With MACE-MPA-0 (machine-learned potential), we obtain for SnGeSi2O8 [Pm, monoclinic] (remark: without LO-TO splitting) a top zone-centre optical mode of 855 cm-1. With rSCAN, we obtain for B2 cobalt aluminide (at 6 GPa) (remark: without LO-TO splitting) a top zone-centre optical mode of 363 cm-1. Calculations on LaYAl2O6 [P4/mmm, tetragonal] (+1.6% uniaxial strain along [001], other dimensions held) with GGA-PBEsol (remark: without LO-TO splitting) yield a top zone-centre optical mode of 781 cm-1. With r²SCAN, we obtain for Tl (thallium) [P63/mmc, hexagonal] (-0.5% biaxial strain in the (0001) plane) (remark: doubtful: the k-mesh, or the interpolation on it, may be too coarse; without LO-TO splitting) a top zone-centre optical mode of 85 cm-1.